[DFT (LDA)] β1-Cu3Al, rhodium atom occupying a copper lattice site (Rh_Cu) (next to 8 Cu), 1 in 24 (remark: doubtful: it includes the strain energy of another functional's geometry): substitution energy E_sub = -0.5 eV